Computed values

With PET-MAD, by classical dynamics, we obtain for the sodium lutetium bismuth telluride Na₂LuBiTe₄ (P2/m) (element: Na, temperature: 700, vacancies: 2) (remark: an upper limit) a log₁₀ D_tr of Na (or upper bound) at 700 K for a vacancy fraction of 2% on its sublattice (universal-potential MD) of -8.17 cm²/s and a log₁₀ of the MD-simulated 700 K Na ionic conductivity σ (Na vacancy fraction 2%, universal MLIP, may be an upper limit) of -3.88 S/cm.